Computed values

ZnYCsTe3 (#63) by HSE → calculated least direct gap 2.14 eV
Al4Cu7Zr2Y2 (#35) by r²SCAN → volume 16.4 Å³/atom
H2O at a Si dimer site on +1%-strained Si(100) by CCSD(T) embedded in MP2 → binding energy of the intact molecule 0.553 eV, barrier to moving the hydrogen 0.201 eV, binding energy of the split molecule 2.85 eV, energy released on splitting 2.30 eV
ZnLi2S2 (#156) by r²SCAN+rVV10 → density 2.93 g/cm³, cohesive energy 3.47 eV/atom
CrZrO5 (P4/n) by r²SCAN+rVV10 → volume 13.4 Å³/atom
CaTlP3O9 (#188) by DD-r²SCANH with spin-orbit coupling → calculated band gap 7.32 eV
zinc-blende SiC(111) with CN bound to its Si face (strain +2.5%) by our DFT code (LDA) (remark: counted from the hydrogen-terminated face) → added surface stress -1.63 N/m
Lu2OF4 (#51) by r²SCAN → calculated band gap 4.40 eV
GaP with 40% AlP, doped with 10^17.85 cm⁻³ Be, grown at 1000 °C with anion share 0.45 and 10^−1 bar of hydrogen, annealed at 550 °C by VASP (PBEsol) → log10 of the holes per cm³ 17.76, acceptor level 0.0561 eV, log10 of the compensating charge per cm³ 12.92, supersaturation -0.997 eV
ordered AgBr0.5Cl0.5 (#166) by HSE → calculated band gap 2.13 eV
zinc-doped CuGaSe2 containing 10 mol% CuInSe2, with a dopant concentration of 10^15.7 cm⁻³, after growth in 10^0 bar of hydrogen at 550 °C, copper share 0.5 and anion share 1 followed by annealing at 350 °C by VASP (PBEsol) → supersaturation -0.979 eV
Cu/Rh(100) system at a growth temperature of 400 K and a deposition flux of 0.03 monolayers/s by PBE barriers and bonds in kinetic Monte Carlo → log10 of the islands per cm² 12.08, seed left bare at 1 ML 7.64 %
TcLi3O5 (#7) by HSE → calculated least direct gap 3.23 eV
BeMgSe2 (#33) by r²SCAN+rVV10 → formation energy -1.16 eV/atom
NiCaGe (#62) by r²SCAN+rVV10 → volume 17.6 Å³/atom
ZnO by a learned potential, on slabs that it relaxed and DFT didn't → mean surface energy of the equilibrium shape, from slabs that a learned potential relaxed and DFT didn't 1.49 J/m², share of the equilibrium shape on its main form of face, from slabs that a learned potential relaxed and DFT didn't 35 %, flatness of the equilibrium shape, from slabs that a learned potential relaxed and DFT didn't 1, elongation of the equilibrium shape, from slabs that a learned potential relaxed and DFT didn't 1.62, sphericity of the equilibrium shape, from slabs that a learned potential relaxed and DFT didn't 0.93